Computed values

transition-state theory on rev-vdW-DF2//r2SCAN+rVV10 (no better than guessing on published processes) predicts that the initial uptake of MoOF4 with no inhibitor on bare W(110) versus amorphous Si3N4 with 4.3 NH2 and 4.3 NH per nm² (precursor at 10 Pa) (remark: this method missed its lab check on sticking probabilities; first steps on ideal surfaces, not a film's selectivity; one patch of a glass that a learned potential made; the slab has a lower form; this approach missed its lab check on selectivity; uptake on W(110) may be too high) has a log10 of the uptake rate on W(110) over that on Si3N4 (250 °C) of 0.0, a log10 of the uptake rate on W(110) over that on Si3N4 (400 °C) of 0.1 and a log10 of the uptake rate on W(110) over that on Si3N4 (550 °C) of 0.2.